DFT results

r²SCAN predicts that an O atom (bonded to 3 In and 1 Zn; to 2 In and 2 Zn without the defect; 3.03 Å from the defect) at an O vacancy holding one H (charge -1; as H on metal; the missing O was bonded to 2 In and 1 Zn; nearest metals In at 1.6 Å, In at 1.8 Å, Zn at 2.2 Å, Zn at 2.6 Å and In at 3.4 Å) in amorphous InGaZnO4 of low density (5.24 g/cm³) (remark: not checked against measurements; a learned potential made the glass; metals trap two of the electrons, and in HSE06 such forms are almost never as stable as charge +1; without the cell's charged background, about 0.2 eV higher per unit of positive charge; with the core hole its sign may differ) has an initial-state O 1s binding-energy shift (relative to its element's mean in the defect-free film) of 0.17 eV and an initial-state O 1s binding-energy shift (relative to the same atom without the defect) of 0.46 eV.